Computed values

When CsRbBr2F12 (R-3m) is calculated with PBEsol, the ΔH_mix relative to CsBrF₆ (R3̄m) and RbBrF₆ (R3̄m) is 0.936 meV/atom.